{"compound": "Cl1 F2 K1", "space_group": "#12", "method": "r2SCAN meta-GGA", "calculated band gap [eV]": 4.0}
{"compound": "RbNbSe3", "space_group": "Cmc21", "system": "+2% biaxial strain in the (001) plane", "method": "r2SCAN meta-GGA", "volume [Å³ per atom]": 31}
{"compound": "rhombohedral Bi", "space_group": "R-3m", "measured": "highest zone-centre phonon 90 cm⁻¹ (rhombohedral, single crystal, 300 K, Raman scattering)", "method": "DFT (PBEsol)", "remark": "without LO-TO splitting", "top optical phonon [cm⁻¹]": 98}
{"compound": "ordered CaGeP0.5As1.5", "space_group": "#5", "method": "r2SCAN meta-GGA", "remark": "doubtful", "mean electron mass [electron masses]": 0.46}